1. TiRuNi3Al3 (Amm2), -1.6% uniaxial strain along [100]: MS0 density of states within about 0.2 eV of the Fermi energy 0.628 states/eV per atom
2. tetragonal NbLaO$_4$ (I4$_1$/amd), in the unit cell of LuNbO$_4$: WC conduction-band effective mass 1.01 m₀